1. Zr₆MnTe₂ (P6̄2m), +1.5% equibiaxial strain in (101̄0): GGA-PBE lattice parameter c 3.692 Å, crystallographic density Dx 7.271 g/cm^3, average distance from each atom to its closest neighbor 2.836 Å, distance from zirconium to the closest atom in its first coordination shell 2.629 Å, longest Zr–neighbour distance in the first coordination sphere 3.692 Å, lattice strain Δd/d0 of the (101̄0) planes -1.323 %
2. Mg₄TiN₄ (P4̄3m): GW (G₀W₀@PBE) theoretical Eg (direct) 3.651 eV
3. Pb₄CdSnTe₆ (P3̄m1): GGA-PBE formation enthalpy -0.37 eV atom⁻¹
4. Sb2S3, sheet: GGA-PBEsol ionization potential 5.37 eV